Simulation summary

* Fe2MoTe6 (C2/m, monoclinic): PBEsol+DMFT instantaneous d-shell moment (maximum over sites) 1.839 Bohr magnetons, effective mass enhancement 1.338
* Rb3RhO4 (I4/mmm, tetragonal), uniaxial strain ∥ [100]: -1%: PBEsol+DMFT instantaneous d-shell moment (maximum over sites) 1.452 Bohr magnetons
* WRu2Ni (P4/mmm, tetragonal): PBEsol+DMFT (remark: doubtful: differences from other cells or methods may come from unequal k-meshes, smearings or other settings) instantaneous d-shell moment (maximum over sites) 1.529 Bohr magnetons, effective mass enhancement 1.212
* Y3Fe2Au (P4/mmm, tetragonal): PBEsol+DMFT instantaneous d-shell moment (maximum over sites) 2.189 Bohr magnetons